Simulation summary

DFT-PBEsol run on CrMn2Pt (space group Fm-3m) (remark: doubtful) finished: formation energy from the elements = -0.02 eV per atom
DFT-PBEsol run on dihafnium silicide (space group Pnma) finished: formation energy from the elements = -0.64 eV per atom; vs experimental value: Hf2Si (I4/mcm): formation enthalpy -188.3 kJ/mol, or -0.6505 eV/atom
MS-B86bl run on HfPtIn5 (space group P4/mmm) finished: formation energy from the elements = -0.23 eV per atom
r²SCAN+SOC run on MgMo5S8 (space group F-43m) finished: formation energy from the elements = -0.76 eV per atom